First-principles data

crystal, symmetry, functional, result
ordered Mg0.5Cd0.5SnO3, Cm, DFT (PBE), average distance d_avg from Cd to the 4 nearest atoms 2.257 Å; average distance d_avg from Mg to the 4 nearest atoms 2.014 Å
Cd4HgSe3Te3Zn, Cm, DFT (r2SCAN), average distance d_avg from Cd to the 4 nearest atoms 2.745 Å; average distance d_avg from Hg to the 4 nearest atoms 2.736 Å
ordered Zn0.4Cd0.6S0.6Se0.4, Cm, DFT (PBE), average distance d_avg from Cd to the 4 nearest atoms 2.596 Å; average distance d_avg from Zn to the 4 nearest atoms 2.438 Å
ordered Mg0.5Cd0.5I2, P2_1/m, PBE+D3(BJ), average distance d_avg from Cd to the 4 nearest atoms 2.810 Å
ordered Cd0.8Hg0.2S0.2Te0.8, Imm2, DFT (PBEsol), average distance d_avg from Cd to the 4 nearest atoms 2.769 Å
Cd2P2O7, C2/m, DFT (PBE), average distance d_avg from Cd to the 4 nearest atoms 2.290 Å
MgCdZn4S4Se2, C222, DFT (PBE), average distance d_avg from Cd to the 4 nearest atoms 2.552 Å